Simulation summary

Formula & Space group & Method & Calculated energy band gap [eV] \\
\hline
SrMgCd$_3$ & I-4m2 & r²SCAN & 0.00 \\